First-principles data

r²SCAN run on orthorhombic SrGe (Pnma) (remark: another defect is cheaper) finished: energy of the cheapest swap of two unlike atoms = 3.49 eV
r2SCAN+rVV10 run on monoclinic NbTe2 (C2/m) finished: energy of the cheapest swap of two unlike atoms = 3.74 eV
r²SCAN run on monoclinic K2ZnZrSeS3 (Cm) finished: energy of the cheapest swap of two unlike atoms = 1.69 eV
r²SCAN run on rhombohedral Nb2Be17 (R-3m), elements: metals finished: energy of the cheapest swap of two unlike atoms = 2.91 eV
r²SCAN run on TiIrP (F-43m), elements: metals (remark: another defect is cheaper) finished: energy of the cheapest swap of two unlike atoms = 7.46 eV
r²SCAN run on monoclinic RbTaTeO6 (P2/c) finished: energy of the cheapest swap of two unlike atoms = 0.20 eV
r²SCAN run on half-Heusler ZrIrAs (F-43m), elements: metals finished: energy of the cheapest swap of two unlike atoms = 4.11 eV
r²SCAN run on orthorhombic CsTiTaO5 (Pnma), elements: metals finished: energy of the cheapest swap of two unlike atoms = 0.26 eV
r2SCAN+rVV10 run on Ag3VS4 (P-43m), elements: metals finished: energy of the cheapest swap of two unlike atoms = 2.39 eV
r²SCAN run on orthorhombic BaCuScS3 (Cmcm), elements: metals finished: energy of the cheapest swap of two unlike atoms = 2.34 eV
r²SCAN run on Mg3BiN (P63/mmc) finished: energy of the cheapest swap of two unlike atoms = 4.61 eV
HSE run on trigonal KCu2AsS4 (P3121), elements: metals finished: energy of the cheapest swap of two unlike atoms = 1.33 eV
r2SCAN+rVV10 run on orthorhombic BaLuCdPSe2 (Cmcm), elements: metals finished: energy of the cheapest swap of two unlike atoms = 1.51 eV
r²SCAN run on monoclinic BaBi4Ti4O15 (Cm) finished: energy of the cheapest swap of two unlike atoms = -0.17 eV
r²SCAN run on monoclinic FeCo4Ga (C2/m) finished: energy of the cheapest swap of two unlike atoms = 0.01 eV
r²SCAN run on tetragonal Hg3BeS4 (I-42m) finished: energy of the cheapest swap of two unlike atoms = 0.46 eV
r2SCAN+rVV10 run on RbRhS2 (R-3m), elements: metals finished: energy of the cheapest swap of two unlike atoms = 5.99 eV
r²SCAN run on trigonal TbAlSi2 (P-3m1) finished: energy of the cheapest swap of two unlike atoms = 1.03 eV
r²SCAN run on Lu2NiSi6 (Cmmm), elements: metals finished: energy of the cheapest swap of two unlike atoms = 2.43 eV
r²SCAN run on hexagonal ZrNiIr (P63/mmc) finished: energy of the cheapest swap of two unlike atoms = 1.20 eV
r²SCAN run on Fe7Co2 (P-3m1) finished: energy of the cheapest swap of two unlike atoms = -0.14 eV
DFT-LDA run on NbRuSi2 (Pnma), elements: metals finished: energy of the cheapest swap of two unlike atoms = 2.48 eV
r2SCAN+rVV10 run on orthorhombic ordered ThTe0.5Se1.5 (Pmn21), elements: metals finished: energy of the cheapest swap of two unlike atoms = 6.97 eV
r2SCAN+rVV10 run on hexagonal KTaTe2 (P63/mmc), elements: metals finished: energy of the cheapest swap of two unlike atoms = 4.88 eV
r²SCAN run on cubic ScCo2Si (Fm-3m), elements: metals finished: energy of the cheapest swap of two unlike atoms = 2.26 eV
r²SCAN run on orthorhombic MnFeSi (Pnma), elements: metals finished: energy of the cheapest swap of two unlike atoms = 0.50 eV
r²SCAN run on AuBe5-type HfNi5, elements: metals finished: energy of the cheapest swap of two unlike atoms = 2.01 eV
r²SCAN run on Fe2AlB2 (Pbam), elements: metals finished: energy of the cheapest swap of two unlike atoms = 2.27 eV
r²SCAN run on CaOs2Si2 (I4/mmm), elements: metals finished: energy of the cheapest swap of two unlike atoms = 2.68 eV
r2SCAN+rVV10 run on tetragonal CdAs2 (I4122) finished: energy of the cheapest swap of two unlike atoms = 2.37 eV
r²SCAN run on DyPdSb (P63mc) (remark: another defect is cheaper) finished: energy of the cheapest swap of two unlike atoms = 3.68 eV
r²SCAN run on cubic Zr4Co7Sn4 (P-43m), elements: metals (remark: another defect is cheaper) finished: energy of the cheapest swap of two unlike atoms = 2.98 eV